Calculations on Na2CoF2Cl2 (C2/m) (spins up-up-down-down) with DFT (PBEsol) yield a net magnetic moment of 0.0 μB/atom.

Calculations on monoclinic SnPb₇Se₄Te₄ (No. 6) (-2.4% biaxial strain in the (010) plane, other dimensions held) with HSE06 hybrid DFT yield a calculated band gap of 0.4 eV.